DFT results

Task: estimate the GGA-PBEsol result for V2RhNi8 (C2/m).
Answer: DOS within ~0.4 eV of E_F 1.177 states/eV per atom

Q: What does GGA-PBEsol give for FeGa4 (P4/mmm)?
A: The DOS within ~0.4 eV of E_F is 0.614 states/eV per atom, the spin polarization around the Fermi energy is -22.85 %, the maximum zone-centre vibrational frequency of the computational cell is 266.2 cm^-1 and the largest local magnetic moment (spin contribution) is 1.439 Bohr magnetons.

Q: What does r²SCAN give for SrLa3Mg4 (Cmmm)?
A: The DOS within ~0.4 eV of E_F is 0.997 states/eV per atom and the ΔE relative to the P4/mmm configuration is -5.248 meV atom⁻¹.

Q: What does r²SCAN give for VSnS3Se (Ima2)?
A: The DOS within ~0.4 eV of E_F is 0.458 states/eV per atom, the spin polarization around the Fermi energy is 67.02 % and the largest local magnetic moment (spin contribution) is 1.260 Bohr magnetons.

Task: estimate the HSE result for VMo2Mn6Si3 (C2/m).
Answer: DOS within ~0.4 eV of E_F 0.526 states/eV per atom

Task: estimate the r²SCAN result for MnPb4 (Fmmm) (-1% biaxial strain parallel to (001)) (remark: not the ground state; doubtful: the average over energy may be far from the value at the Fermi level itself, and can even change the other way).
Answer: DOS within ~0.4 eV of E_F 0.574 states/eV per atom

Task: estimate the HSE result for PtPdRu6Si4 (Pm).
Answer: DOS within ~0.4 eV of E_F 0.463 states/eV per atom

Task: estimate the r²SCAN result for Ni6Ag2Sn4BiSb (P1).
Answer: DOS within ~0.4 eV of E_F 0.458 states/eV per atom

Task: estimate the DFT-LDA result for HfMoSeTe3 (P-6m2).
Answer: DOS within ~0.4 eV of E_F 0.380 states/eV per atom

Q: What does optB86b-vdW give for Ta2MnSe4 (C2/m) (parallel spins)?
A: The DOS within ~0.4 eV of E_F is 0.450 states/eV per atom, the spin polarization around the Fermi energy is 2.66 % and the largest local magnetic moment (spin contribution) is 3.948 Bohr magnetons.

Q: What does r²SCAN give for MoGeO4 (I41md)?
A: The DOS within ~0.4 eV of E_F is 0.150 states/eV per atom, the spin polarization around the Fermi energy is 95.11 % and the largest local magnetic moment (spin contribution) is 1.770 Bohr magnetons.

Task: estimate the mBEEF result for Al3Sb2As (Cmcm) (+1.2% uniaxial strain along [001]).
Answer: DOS within ~0.4 eV of E_F 0.323 states/eV per atom